First-principles data

AM05 run on Ca₃Ta₂O₈ in C2/m, No. 12 finished: mean clamped-ion dielectric constant = 3.576, mean long-wavelength refractive index = 1.891
r2SCAN+D3(BJ)-ATM run on RbCdBiI₆ in P312, No. 149 finished: mean clamped-ion dielectric constant = 4.047, mean long-wavelength refractive index = 2.012, Δn (n_e − n_o) = -0.261